| formula | symmetry | case | functional | computed bandgap [eV] |
|---|---|---|---|---|
| Mo3Co2NiSi3 | P3m1 | +1% uniaxial strain along [1-100] | HISS | 0.0 |